formula  space group  functional  volume per atom [Å³/atom]
AlB5N5Sb  Cm, #8  r2SCAN+rVV10  14